First-principles data

BaPt4Ge12 in Im-3, zinc substituting for platinum, 1 of 8 replaced by hybrid DFT (HSE06) (remark: doubtful) -> substitution energy 1.97 eV